Calculations on Fe$_7$Co (space group P2/m, no. 10) (+1.6% biaxial strain parallel to (100)) with PBE yield a maximum first-shell Co–neighbour separation r$_{max}$ of 2.489 Å and a strain perpendicular to the (100) plane of -1.045 %.